Calculated properties

Formula; Case; Theory; Remark; Result
IrH(CO)2(a) → Ir(CO)2(a) + H(a) on the Ir(111) facet; -; optB88-vdW//rev-vdW-DF2; this method puts whole depositions too far uphill; reaction energy E_rxn, non-interacting separate adsorbates 0.02 eV
amorphous InGaZnO4 with 6.9 OH per nm²; "reaction O-[C3H9Si]* + MoO2Cl2 → O-MoO2Cl* + [C3H9Si]Cl at a full inhibitor layer of (dimethylamino)trimethylsilane (bound by SiMe3(NMe2) + H* → SiC3H9* + C2H7N; 3.4 per nm²), less one molecule per cell,, 1.16 nm² cell"; r2SCAN+rVV10; "not checked against measurements; one patch of a glass that a learned potential made; other bonds change too; the slab has a lower form"; "adsorbed-product state energy with respect to the isolated reactants -0.94 eV; ΔE, separated reactants → separated products -0.52 eV"
Si0.5Ge0.5(100)-(2×1) surface, each dimer atom capped by one Cl; "etch step (*Ge)(*Si)SiCl2 + H(g) → (*Ge)SiHCl2 + *Si• (H• breaking the Si-Si back bond; once the site has reacted with 1 Cl2), simulation cell with a 1.22 nm² cross-section parallel to the surface"; HSE06-D3(BJ)//r2SCAN+rVV10; "not checked against measurements; includes the strain of a crowded layer; one random arrangement of the alloy"; energy of reaction at the most stable site found, referenced to the separated reactants -2.06 eV
the reaction SiHCl3* → SiHCl2* + Cl* on Si-terminated IrSi(011) (axes b < a < c); -; optB88-vdW//rev-vdW-DF2; not checked against measurements; reaction energy E_rxn, non-interacting separate adsorbates -1.59 eV
CH3C(O)CHC(C)O(ads) → CH3C(O)CHCC(ads) + O(ads) on Si-terminated CoSi2(111); -; r2SCAN+rVV10//rev-vdW-DF2; "not checked against measurements; the surface itself rearranges"; reaction energy E_rxn, non-interacting separate adsorbates 0.30 eV
reaction Rh(CH2CHCH2)2* + O* → Rh(CH2CHCH2)(CH2CHCH)* + OH* on the Rh(111) surface; -; r2SCAN+rVV10//rev-vdW-DF2; "this method puts whole depositions too far uphill; the slab's lower magnetic state isn't used"; reaction energy E_rxn, non-interacting separate adsorbates -0.34 eV
amorphous MoO3 with 4.1 OH/nm² (model of the native oxide on Mo); reaction aniline → NHPh* + H* (by N-H scission), cell footprint 1.46 nm²; optB88-vdW//r2SCAN+rVV10; "not checked against measurements; one patch of a glass that a learned potential made"; adsorbed-product state energy with respect to the isolated reactants -0.59 eV
amorphous SiO2 film surface with an areal OH density of 4.1/nm²; "reaction Ru(tmm)(CO)3 → Ru(tmm)(CO)2* + CO (Ru(tmm)(CO)3 = tricarbonyl(trimethylenemethane)ruthenium) at a full inhibitor layer of butanoic acid (bound by nPrCOOH + OH* → C4H7O2* + H2O; 3.4 per nm²), cell footprint 1.45 nm²"; HSE06-D3(BJ)//r2SCAN+rVV10; "not checked against measurements; one patch of a glass that a learned potential made; the slab has a lower form"; adsorbed-product state energy with respect to the isolated reactants 1.32 eV